DFT results

Calculations on LaZnGe [P63/mmc] (on the lattice of CaZnGe) with r2SCAN+SOC yield a D(E) averaged from about 0.2 eV below to about 0.2 eV above E$_{F}$ of 0.750 states/eV per atom.